At the HSE12 level, Ta4FeZn [#124] shows a calculated bandgap of 0.0 eV.
According to WC, body-centered cubic metallic lithium has a calculated bandgap of 0.0 eV. Measurements on it find a band gap of 0 eV (bcc, a metal, no gap).
According to HSE06, the KSnH (100) surface [#40] (t_film = 7.0 Å) has a calculated bandgap of 1.4 eV.
At the PBEsol+D3 level, mercuric selenide [#59] shows a calculated bandgap of 0.0 eV. Experimentally, HgSe (F-43m) has a band gap of 0.0 eV (zero-gap material).
At the HSE06 level, the (100) surface of SmAu2Si2 [I4/mmm] (4.3 Å film) shows a calculated bandgap of 0.0 eV.
According to PBEsol, the (001) surface of Ni2Cu [C2/c] (10.1 Å film) has a calculated bandgap of 0.0 eV.
According to EV93, Sc5BiTe4 [#71] has a calculated bandgap of 0.0 eV.
According to HSE06, CrIn2S4 [Imma] has a calculated bandgap of 0.0 eV.
At the LDA level, the CsSnS3 (110) surface [#2] (t_film = 14.4 Å) shows a calculated bandgap of 1.9 eV. Measurements on bulk CsSnS3 (triclinic, P-1) find a band gap of 2.44 eV.
At the PBEsol level, the CuZnBi (110) surface [#216] (t_film = 6.6 Å) shows a calculated bandgap of 0.0 eV.
According to HSE06, the HfCuZn (11-20) surface [#187] (t_film = 6.4 Å) has a calculated bandgap of 0.0 eV.
According to HSE06, the Sc2Ru3Al (010) surface [#65] (t_film = 6.6 Å) has a calculated bandgap of 0.0 eV.